FePd4Zn (space group P4/mmm), +2.4% shear strain between [110] and [001] by GGA-PBEsol (remark: not the ground state) → average DOS within approximately ±0.4 eV of the Fermi level 0.740 states/eV per atom, maximum local spin moment 3.075 μB, strain energy E_s 2.539 meV atom⁻¹, tangential stress 2.426 GPa
Y3Co7Pt2 (space group R-3m) by GGA-PBEsol → average DOS within approximately ±0.4 eV of the Fermi level 1.209 states/eV per atom, near-E_F spin polarization -53.98 %, maximum local spin moment 1.336 μB
Zr2MnRh (space group P4/mmm), P4/mmm ordering, 33% unlike pairs by r²SCAN → average DOS within approximately ±0.4 eV of the Fermi level 0.392 states/eV per atom
Ru2Ni6Si3Ge (space group Pm), -1% biaxial strain in the (100) plane by r²SCAN → average DOS within approximately ±0.4 eV of the Fermi level 0.566 states/eV per atom, strain energy E_s 2.276 meV atom⁻¹, average of the two in-plane principal stresses (tension taken as positive) -3.092 GPa
NbMo2Pt2Ga6 (space group Cm), constrained to the NbMo2Pt2Al6 lattice by optB88-vdW → average DOS within approximately ±0.4 eV of the Fermi level 0.602 states/eV per atom
NbV2W9 (space group Immm) by HSE → average DOS within approximately ±0.4 eV of the Fermi level 0.348 states/eV per atom
TiRu6Ge6 (space group P6/mmm) by GGA-PBEsol → average DOS within approximately ±0.4 eV of the Fermi level 0.950 states/eV per atom, near-E_F spin polarization -2.03 %, maximum local spin moment 0.643 μB
ScHf3C2Te2 (space group P-3m1), P-3m1 ordering, 17% unlike pairs by r²SCAN → average DOS within approximately ±0.4 eV of the Fermi level 0.306 states/eV per atom, energy relative to the P3m1 ordering -0.005 meV atom⁻¹
Sc3CoAg2 (space group Cmmm), ε_biax = +2.4% in the (001) plane by r²SCAN → average DOS within approximately ±0.4 eV of the Fermi level 0.733 states/eV per atom, strain energy E_s 8.056 meV atom⁻¹, average of the two in-plane principal stresses (tension taken as positive) 2.958 GPa
Ti6VAl5 (space group P2/m) by GGA-PBEsol → average DOS within approximately ±0.4 eV of the Fermi level 0.951 states/eV per atom
SnCd3Se4 (space group P2/c) by GGA-PBEsol → average DOS within approximately ±0.4 eV of the Fermi level 0.106 states/eV per atom, energy relative to the I4/mmm ordering -10.27 meV atom⁻¹
VPt2 (space group I4_1/amd), constrained to the MnPt2 lattice by OFR2 → average DOS within approximately ±0.4 eV of the Fermi level 0.961 states/eV per atom
TaTi2Si3C6 (space group P3m1) by HSE → average DOS within approximately ±0.4 eV of the Fermi level 0.189 states/eV per atom
Sr2Ge3Se8 (space group C2/m) by GGA-PBEsol → average DOS within approximately ±0.4 eV of the Fermi level 0.328 states/eV per atom
Co3Pt4Cu5 (space group P3m1), on the lattice of Co3Ag4Cu5 by HSE (remark: doubtful: the cell isn't fully relaxed) → average DOS within approximately ±0.4 eV of the Fermi level 0.412 states/eV per atom, near-E_F spin polarization -24.46 %, maximum local spin moment 2.297 μB
RuIr2Co (space group Pmmm), spins 120° spiral by DFT-LDA → average DOS within approximately ±0.4 eV of the Fermi level 1.183 states/eV per atom, maximum local spin moment 0.013 μB